Computed values

At the r²SCAN level, an O atom (of a hydroxyl; neighbours Ga at 1.89 Å (which has 4 O), Zn at 2.03 Å (4 O); H at 0.984 Å; 0.98 Å from the defect) at interstitial H (charge +1; as a hydroxyl; nearest metals Ga at 2.3 Å, Ga at 2.4 Å, Zn at 2.6 Å, Zn at 2.6 Å and Ga at 2.9 Å) in amorphous form of InGaZnO4 (remark: not checked against measurements; a learned potential made the glass; without the cell's charged background, about 0.2 eV higher per unit of positive charge; with the core hole its sign may differ) shows an initial-state O 1s binding-energy shift (relative to its element's mean in the defect-free film) of 0.79 eV and an initial-state O 1s binding-energy shift (relative to the same atom without the defect) of 0.94 eV.